First-principles data

AsIn2PS6 in Imm2 | HSEsol (remark: doubtful: it includes the strain energy of another functional's geometry) | energy of mixing from InPS3 and InAsS3 in the Immm structure: 1.760 meV/atom